Task: estimate the PBEsol result for a neutral Y-on-Nb antisite in YNbO4 (space group P2/c) (24-atom cell, from the pure elements) (remark: doubtful: it includes the strain energy of another functional's geometry).
Answer: defect formation enthalpy ΔH_f 3.28 eV

Task: estimate the r2SCAN result for BeTi (space group R3̄m).
Answer: volume 12.6 Å³/atom

Q: What does PBEsol give for PdPb₄ (space group Ccce)?
A: The volume is 26.8 Å³/atom.

Task: estimate the HSE03 result for a 2D form of In₃GaSe₄ (space group Pm) (1 layer) (remark: doubtful).
Answer: CBM depth below vacuum 4.16 eV

Q: What does PBE give for the (100) surface of TaNbN2 (space group Imm2) (8.9 Å film)?
A: The work function is 4.26 eV.

Task: estimate the PBE+D3(BJ) result for Pb₂Mg₄I₁₁Br (space group Pm) (remark: doubtful).
Answer: effective mass of electrons 0.70 m0

Task: estimate the HSE06@PBE result for a sheet of AsPTe3 (space group C2/m) (2 layers).
Answer: CBM depth below vacuum 3.99 eV

Q: What does PBE give for a (110)-oriented β-LiAl surface (space group Fd3̄m) (9.0 Å film)?
A: The work function is 4.08 eV.

Task: estimate the PET-MAD-S 1.6 (machine-learned potential) result for a (112̄0)-oriented GeSiCSn surface (space group R3m) (9.4 Å film).
Answer: γ_surf 1.21 J m⁻²

Task: estimate the PBE+D3(BJ) result for a 2D form of W₂MoS₃Se₃ (space group Cm) (2 layers).
Answer: hole effective mass (harmonic mean over directions) 1.118 m0

Q: What does PBE give for a neutral O vacancy (site 1 of 4) in V2O5 (space group Pnma) (28-atom cell)?
A: The total spin magnetic moment of the cell is 2.001 μ_B.

Q: What does PBE give for a neutral Mo vacancy in TiMoC (space group P3m1) (27-atom cell)?
A: The N(E) within ~0.4 eV of E_F is 0.624 states/eV per atom.

Task: estimate the PBE result for HfNbTi₂O₈ (space group Cmm2).
Answer: computed energy gap 0.00 eV

Task: estimate the PBEsol result for SnGe₂Se₃ (space group Cm).
Answer: volume 23.5 Å³/atom

Task: estimate the PBE result for the (001) surface of OsSe2 (space group Pa-3) (8.9 Å film).
Answer: ionization energy 4.72 eV

Task: estimate the PBEsol result for a (11-20) film of MoC (about 7 Å thick, with Ge for the outermost C).
Answer: N(E) within ~0.2 eV of E_F 0.611 states/eV per atom